DFT results

the reaction Ru(CH3CH(CH2)CH3)Cl3* → RuCl3* + CH3CH(CH2)CH3* on Al/Ru-terminated RuAl(110); RPBE//rev-vdW-DF2; barrier height from the adsorbed reactant to the transition state 0.64 eV
reaction HI* → H* + I* on Si-terminated Mo3Si(110) precovered with 6.7 I per nm², in-plane cell area 1.35 nm²; RPBE//rev-vdW-DF2; barrier height from the adsorbed reactant to the transition state 0.89 eV; activation energy of the reverse reaction from the separately adsorbed products 0.49 eV
CF3C(O)CC(CF3)O* dissociating to CF2C(O)CC(CF3)O* + F* on Al/Cu-terminated η2-CuAl(001) (b < c < a); r2SCAN+rVV10//rev-vdW-DF2 (remark: the same calculation in rev-vdW-DF2 missed its lab check); barrier height from the adsorbed reactant to the transition state 0.21 eV
reaction Ru(cymene)(tmm)* → Ru(cyclo[C(C(CH3)2)CHCHC(CH3)CHCH])(tmm)* + H* on Ru(0001) precovered with 3.8 NH per nm², 1.59 nm² cell, cymene: p-cymene, tmm: trimethylenemethane; r2SCAN+rVV10//rev-vdW-DF2 (remark: the same calculation in rev-vdW-DF2 missed its lab check on clean surfaces' barriers); barrier height from the adsorbed reactant to the transition state 0.37 eV; coverage-induced shift of the transition-state energy from its clean-surface value, both relative to the gas phase 1.07 eV
reaction HN(CH3)2* → N(CH3)2* + H* on Al-terminated γ-TiAl(110) precovered with 17.5 Al per nm², in-plane cell area 1.37 nm²; optB88-vdW//rev-vdW-DF2 (remark: the same calculation in rev-vdW-DF2 missed its lab check on clean surfaces' barriers); barrier height from the adsorbed reactant to the transition state 0.79 eV; activation energy of the reverse reaction from the separately adsorbed products 1.23 eV; transition-state energy referenced to the vapour-phase reactant -0.35 eV; coverage-induced shift of the transition-state energy from its clean-surface value, both relative to the gas phase -0.24 eV
HBr(ads) → Br(ads) + H(ads) on the Mo/Si-terminated (110) surface of the tetragonal phase of MoSi2; RPBE//rev-vdW-DF2 (remark: the saddle is mainly another motion than the bond's breaking); barrier height from the adsorbed reactant to the transition state 0.05 eV; transition-state energy referenced to the vapour-phase reactant -0.05 eV
reaction RhCl(CO)2* → RhCl(CO)* + CO* on Si-terminated MnP-type RhSi(011) (axes b < a < c) precovered with 7.6 I per nm², in-plane cell area 1.58 nm²; RPBE//rev-vdW-DF2 (remark: the layer rearranges into a higher form than its reference, and a lower one may exist); barrier height from the adsorbed reactant to the transition state 2.45 eV; transition-state energy referenced to the vapour-phase reactant 2.13 eV
the reaction MoO2I* → MoOI* + O* on Mo(110) precovered with 6.2 O per nm², 1.12 nm² cell; r2SCAN+rVV10//rev-vdW-DF2 (remark: the same calculation in rev-vdW-DF2 missed its lab check on clean surfaces' barriers; the layer rearranges into a higher form than its reference, and a lower one may exist); barrier height from the adsorbed reactant to the transition state 0.51 eV
the reaction Al(CH3)2Cl* → Al(CH3)2* + Cl* on Al-terminated θ-CuAl2(001) precovered with 1.1 iPr-amd per nm², 1.83 nm² cell, iPr-amd: N,N'-diisopropylacetamidinate; optB88-vdW//rev-vdW-DF2 (remark: the same calculation in rev-vdW-DF2 missed its lab check on clean surfaces' barriers); barrier height from the adsorbed reactant to the transition state 0.22 eV; transition-state energy referenced to the vapour-phase reactant -1.27 eV
reaction Al(hfac)(CH3)2* → Al(hfac)(CH3)* + CH3* on Rh(100), hfac: hexafluoroacetylacetonate; RPBE//rev-vdW-DF2 (remark: the reactant is unbound in this method, so this means little); barrier height from the adsorbed reactant to the transition state 0.05 eV
the reaction Hf(cyclo[CCHCHCHCH])Cl3* → HfCl3* + cyclo[CCHCHCHCH]* on Hf/N-terminated HfN(100); RPBE//rev-vdW-DF2; barrier height from the adsorbed reactant to the transition state 2.17 eV
HN(CH3)2(a) → N(CH3)2(a) + H(a) on the Al-terminated (100) face of NiAl; rev-vdW-DF2 (remark: this method missed its lab check); barrier height from the adsorbed reactant to the transition state 0.74 eV; transition-state energy referenced to the vapour-phase reactant -0.67 eV
bond cleavage in Hf(CH3)2* to yield Hf(CH3)* and CH3* on the Si-terminated HfSi(210) slab (bulk cell with b < c < a); rev-vdW-DF2 (remark: this method missed its lab check); barrier height from the adsorbed reactant to the transition state 1.38 eV
reaction Si2Cl6* → 2 SiCl3* on Si/Ti-terminated C54-TiSi2(131) (axes a < b < c); r2SCAN+rVV10//rev-vdW-DF2 (remark: the same calculation in rev-vdW-DF2 missed its lab check; the path may rise further; only an estimate, as no saddle converged); barrier height from the adsorbed reactant to the transition state 0.52 eV; transition-state energy referenced to the vapour-phase reactant -0.69 eV
the reaction Ir(Me-amd)(CO)2* → Ir(CH3NC(CH3)NCH2)(CO)2* + H* on Ir(111) precovered with 7.4 Si per nm², 1.61 nm² cell, Me-amd: N,N'-dimethylacetamidinate; rev-vdW-DF2 (remark: this method missed its lab check on clean surfaces' barriers; the surface itself rearranges); barrier height from the adsorbed reactant to the transition state 1.15 eV; transition-state energy referenced to the vapour-phase reactant -1.87 eV
decomposition of adsorbed CH2CC to adsorbed CH2 and adsorbed C2 on Si/Ti-terminated Ti5Si3(0001); rev-vdW-DF2 (remark: this method missed its lab check; the program warned about an electronic state); barrier height from the adsorbed reactant to the transition state 1.02 eV
the reaction Sc(cyclo[C(CH2)CHCHCHCH])(MeCp)2* → Sc(MeCp)2* + cyclo[C(CH2)CHCHCHCH]* on Sc/Si-terminated ScSi(010) (axes c < a < b); RPBE//rev-vdW-DF2 (remark: an adsorbate's ring lies on the surface, and has nearly left its metal); barrier height from the adsorbed reactant to the transition state 0.52 eV
elementary step SiHCl3* → SiHCl2* + Cl* on the Si termination of TaSi2(10-12) at 15.7 nm⁻² F precoverage, in-plane cell area 1.53 nm²; RPBE//rev-vdW-DF2 (remark: the surface itself rearranges; the layer rearranges into a lower form than its reference; the layer has a lower arrangement that the search missed; counts from the reactant's rearranged layer; the top may be too high, as its layer is in a higher form than the reactant's; the search may have missed a lower arrangement of the layer; may include a further rebuilding of the surface; further bonds break past the saddle; the reactant is unbound in this method, so this means little); barrier height from the adsorbed reactant to the transition state 3.52 eV
reaction Si2H6* → 2 SiH3* on Co/Si-terminated CoSi(100) precovered with 3.2 Me-amd per nm², 1.56 nm² cell, Me-amd: N,N'-dimethylacetamidinate; optB88-vdW//rev-vdW-DF2 (remark: the same calculation in rev-vdW-DF2 missed its lab check on clean surfaces' barriers; it may split as it lands; the layer has a lower arrangement that the search missed; the saddle has no imaginary mode on a rigid slab); barrier height from the adsorbed reactant to the transition state 0.30 eV
the reaction AlH3(N(CH3)3)* → AlH2(N(CH3)3)* + H* on Al/Rh-terminated RhAl(110) precovered with 15.8 Rh per nm², 1.01 nm² cell; RPBE//rev-vdW-DF2 (remark: an adsorbed state may be short-lived; it may split as it lands); barrier height from the adsorbed reactant to the transition state 0.06 eV
the reaction Ni(dmap)* → Ni(CH3N(CH3)CH2C(CH3)O)* + H* on Al-terminated Ni2Al3(10-11), dmap: 1-dimethylamino-2-propoxide; RPBE//rev-vdW-DF2; barrier height from the adsorbed reactant to the transition state 1.59 eV
reaction Co(acac)3* → Co(CH3C(O)CHC(CH2)O)(acac)2* + H* on Si-terminated CoSi2(111) precovered with 6.1 Co per nm², 1.49 nm² cell, acac: acetylacetonate; RPBE//rev-vdW-DF2 (remark: the barrier may be too high, as the path starts above the reactants' lowest state; the reactant is unbound in this method, so this means little); barrier height from the adsorbed reactant to the transition state 0.50 eV
reaction IrCl(CO)3* → Ir(CO)3* + Cl* on Si-terminated IrSi(011) (axes b < a < c) precovered with 3.8 N(CH3)2 per nm², in-plane cell area 1.57 nm²; r2SCAN+rVV10//rev-vdW-DF2 (remark: the same calculation in rev-vdW-DF2 missed its lab check on clean surfaces' barriers; it may split as it lands); barrier height from the adsorbed reactant to the transition state 0.04 eV
reaction Zr(cyclo[CCHCHCHCH])CpCl2* → ZrCpCl2* + cyclo[CCHCHCHCH]* on Si-terminated ZrSi2(021) (axes c < a < b); rev-vdW-DF2 (remark: this method missed its lab check; the saddle has no imaginary mode on a rigid slab; the barrier may be too low, as DFT didn't follow the whole path; DFT didn't follow the whole path); barrier height from the adsorbed reactant to the transition state 1.37 eV
the reaction Sc(Me-amd)Cp2* → Sc(cyclo[CCHCHCHCH])(Me-amd)(Cp)* + H* on Al/Sc-terminated Al3Sc(111) precovered with 6.9 CH3 per nm², 2.03 nm² cell, Me-amd: N,N'-dimethylacetamidinate; rev-vdW-DF2 (remark: this method missed its lab check on clean surfaces' barriers); barrier height from the adsorbed reactant to the transition state 1.96 eV; transition-state energy referenced to the vapour-phase reactant 1.28 eV
elementary step SiH2I2(ads) → SiHI2(ads) + H(ads) on NiSi(111) terminated by both Ni and Si, at a 1-dimethylamino-2-propoxide precoverage of 1.9 nm⁻², 1.54 nm² cell, dmap: 1-dimethylamino-2-propoxide; r2SCAN+rVV10//rev-vdW-DF2 (remark: the same calculation in rev-vdW-DF2 missed its lab check on clean surfaces' barriers; the layer has a lower arrangement that the search missed); barrier height from the adsorbed reactant to the transition state 0.06 eV; transition-state energy referenced to the vapour-phase reactant -0.96 eV
the reaction SiCl4* → SiCl3* + Cl* on Ru/Si-terminated CsCl-type RuSi(110) precovered with 3.1 PF3 per nm², 0.97 nm² cell; RPBE//rev-vdW-DF2 (remark: DFT didn't follow the whole path; the reactant is unbound in this method, so this means little); barrier height from the adsorbed reactant to the transition state 2.08 eV
dissociation of adsorbed CH3C(CH2)OH into adsorbed CH3C(CH2)O and H on Pt(111); RPBE//rev-vdW-DF2; barrier height from the adsorbed reactant to the transition state 0.83 eV; transition-state energy referenced to the vapour-phase reactant 0.45 eV